Simulation summary

At the HISS level, a near-interface O vacancy with incorporated NH in model 2 of the a-SiO2/a-InGaZnO4 stack (depth in a-InGaZnO4 = 6.6 Å, relative to interface 1) (remark: one site in one model; the glass itself may hold the carrier; the passivant doesn't stay bonded at the defect; the same calculation in HSE06 missed its lab check) shows a +2/+1 trap level above the valence band edge of amorphous InGaZnO4 of 0.91 eV. At the TASK level, vacant O site near the boundary between non-crystalline HfO2 and non-crystalline InGaZnO4 (depth in a-HfO2 = 1.1 Å, relative to interface 1) (remark: one site in one model; one charge is only metastable; a nearby site is lower; a lower state of another sort isn't counted; a lower structure may be missing; the same calculation in HSE06 missed its lab check) shows a +2/+1 trap level above the valence band edge of amorphous InGaZnO4 of 3.06 eV. According to HISS, N_O with added F near the a-Al2O3/a-InGaZnO4 interface (depth in a-InGaZnO4 = 0.2 Å, relative to interface 1) (remark: one site in one model; one charge is only metastable; the glass itself may hold the carrier; includes a wider rearrangement of the stack; the same calculation in HSE06 missed its lab check) has a +1/0 trap level above the valence band edge of amorphous InGaZnO4 of 3.79 eV.